{"formula": "clean (100) surface of TiN", "case": "C atom (bonded to H and C, and to Ti of the surface; one of 2 alike) of intact adsorbed C2H2, 0.86 nm⁻² coverage", "xc": "r2SCAN+rVV10", "d(C–H) [angstrom]": 1.10, "d_C-C [angstrom]": 1.35, "bond length between adsorbate C and surface Ti [angstrom]": 2.16, "z coordinate relative to the highest non-hydrogen atom of the slab without adsorbate [angstrom]": 2.1}
{"formula": "hydroxylated wurtzite ZnO(10-10), with 3.0 terminal OH, 3.0 bridging OH and 3.0 H2O per nm²", "case": "C atom (in C2H5Zn; bonded to 3 H and C) of the adsorbed product of the step O-H* + ZnEt2 → O-ZnEt* + C2H6, coverage 0.75 per nm²", "xc": "r2SCAN+rVV10", "remark": "the product may have lower forms", "d(C–H) [angstrom]": 1.09, "d_C-C [angstrom]": 1.53, "z coordinate relative to the highest non-hydrogen atom of the slab without adsorbate [angstrom]": 2.9}
{"formula": "bare (110)-oriented tantalum surface", "case": "C atom (in C5H12AlO; bonded to 2 H and Al, and to 3 Ta of the surface) of reacted AlMe2(OiPr) (split into C5H12AlO (on Ta) and H (on Ta)), 0.81 nm⁻² coverage", "xc": "r2SCAN+rVV10", "remark": "other products may be lower", "d(C–H) [angstrom]": 1.11, "d(C–Al) [angstrom]": 2.23, "shortest C(adsorbate)–Ta(surface) bond length [angstrom]": 2.27, "longest C–Ta(surf) bond length [angstrom]": 2.41, "z coordinate relative to the highest non-hydrogen atom of the slab without adsorbate [angstrom]": 1.6}
{"formula": "clean NiSi(010) (Pnma setting, b the shortest axis)", "case": "C atom (bonded to 3 H and N; one of 4 alike) of intact adsorbed Zr(NEtMe)4, 0.44 nm⁻² coverage", "xc": "r2SCAN+rVV10", "remark": "the thin slab distorts; the surface is metastable, as it has a lower form; partly dissociated, with a bond stretched by over 18%", "d(C–H) [angstrom]": 1.09, "d(C–N) [angstrom]": 1.47, "z coordinate relative to the highest non-hydrogen atom of the slab without adsorbate [angstrom]": 2.3}